PBEsol run on NbSi2Ti3 in Fmm2 (remark: doubtful: the average over energy may be far from the value at the Fermi level itself, and can even change the other way) finished: D(E) averaged from about 0.2 eV below to about 0.2 eV above EF = 0.546 states/eV per atom
vdW-DF2 run on Co5Fe2MnPt2 in P4mm finished: D(E) averaged from about 0.2 eV below to about 0.2 eV above EF = 0.904 states/eV per atom, degree of spin polarisation around EF = -20.78 %, maximum local spin moment = 2.749 μ_B
OFR2 run on CN2O2Sm2 in P-3m1 finished: D(E) averaged from about 0.2 eV below to about 0.2 eV above EF = 0.722 states/eV per atom, degree of spin polarisation around EF = 100 %, maximum local spin moment = 4.780 μ_B
LDA run on AlIrMnNi in Pmmm finished: D(E) averaged from about 0.2 eV below to about 0.2 eV above EF = 0.514 states/eV per atom, avg. Fermi velocity vF = 3.699 10⁵ m/s, degree of spin polarisation around EF = 16.29 %, GH = 84.42 GPa, aggregate Young's modulus Y (VRH) = 225.1 GPa, maximum local spin moment = 3.271 μ_B
PBEsol run on CoCuTi in I4mm, ε_biax = +0.8% in the (001) plane finished: D(E) averaged from about 0.2 eV below to about 0.2 eV above EF = 0.794 states/eV per atom, avg. Fermi velocity vF = 2.055 10⁵ m/s, degree of spin polarisation around EF = -12.71 %, maximum local spin moment = 0.472 μ_B, energy difference ΔE with respect to the unstrained lattice = 1.068 meV atom⁻¹, mean biaxial stress (tension positive) = 1.959 GPa
HISS run on MoNbS4 in R3m, shear strain of +1.5% between the [11-20] and [1-100] directions finished: D(E) averaged from about 0.2 eV below to about 0.2 eV above EF = 0.354 states/eV per atom
PBEsol run on AsHf4N2S in P-6m2 finished: D(E) averaged from about 0.2 eV below to about 0.2 eV above EF = 0.358 states/eV per atom
HSE12 run on CoAu2Ni2 in I4mm finished: D(E) averaged from about 0.2 eV below to about 0.2 eV above EF = 0.188 states/eV per atom, degree of spin polarisation around EF = -11.73 %, maximum local spin moment = 1.893 μ_B
AM05 run on C2SbSnZr4 in P-6m2 finished: D(E) averaged from about 0.2 eV below to about 0.2 eV above EF = 0.489 states/eV per atom
mBEEF run on Ca2IrO6Ru in C2/m finished: D(E) averaged from about 0.2 eV below to about 0.2 eV above EF = 0.395 states/eV per atom, degree of spin polarisation around EF = -9.63 %, maximum local spin moment = 1.362 μ_B
PBEsol run on GaMg7 in P-6m2 finished: D(E) averaged from about 0.2 eV below to about 0.2 eV above EF = 0.414 states/eV per atom, GH = 16.47 GPa, aggregate Young's modulus Y (VRH) = 43.49 GPa, c11 = 59.52 GPa, c12 = 27.48 GPa, c13 = 31.98 GPa
EV93 run on La2Rh2PdGe3 in Amm2 finished: D(E) averaged from about 0.2 eV below to about 0.2 eV above EF = 0.492 states/eV per atom
LDA run on PdPtTa6 in Pm-3 finished: D(E) averaged from about 0.2 eV below to about 0.2 eV above EF = 1.075 states/eV per atom
PBEsol run on CrHfIr6 in P4/mmm finished: D(E) averaged from about 0.2 eV below to about 0.2 eV above EF = 0.624 states/eV per atom, degree of spin polarisation around EF = 25.02 %, maximum local spin moment = 0.904 μ_B, magnetocrystalline anisotropy energy (positive for an easy axis) = -0.005 meV atom⁻¹, magnetocrystalline anisotropy energy density (positive for an easy axis) = -0.058 MJ/m³, mL (most magnetic element) = 0.035 μ_B
LDA run on AlLa2MnO6 in R-3 finished: D(E) averaged from about 0.2 eV below to about 0.2 eV above EF = 0.301 states/eV per atom, degree of spin polarisation around EF = 100 %, maximum local spin moment = 3.744 μ_B
PBEsol run on Al3IrMn2 in P4/mmm finished: D(E) averaged from about 0.2 eV below to about 0.2 eV above EF = 0.676 states/eV per atom, degree of spin polarisation around EF = -76.61 %, maximum local spin moment = 1.781 μ_B, magnetocrystalline anisotropy energy (positive for an easy axis) = 0.025 meV atom⁻¹, magnetocrystalline anisotropy energy density (positive for an easy axis) = 0.313 MJ/m³, mL (most magnetic element) = 0.040 μ_B